| Formula | System | Functional | Remark | Principal ¹⁴N hyperfine value (smallest in size) [MHz] | Principal ¹⁴N hyperfine value (middle in size) [MHz] | Principal ¹⁴N hyperfine value (largest in size) [MHz] | Core-polarization part of the isotropic ¹⁴N hyperfine coupling [MHz] |
|---|---|---|---|---|---|---|---|
| beta-Si3N4 | B–vacancy complex (B_Si–V_N), charge +1, spin 1/2, on the N site with 3 Si at a mean 1.73 Å, about Cs symmetry, nucleus: N with 3 Si at 1.70 to 1.76 Å, 1.7 Å from the atom with the most spin | hybrid DFT (HSE06) | this charge is never the stable one | 10.7 | 10.9 | 16.2 | -1.52 |
| AlN | vacancy–H complex (V_Al–H_i), charge -1, spin 1/2, about Cs symmetry, nucleus: N with 3 Al at 1.87 Å, with the most spin | hybrid DFT (HSE06) | - | -8.97 | -8.97 | 98.0 | -35.4 |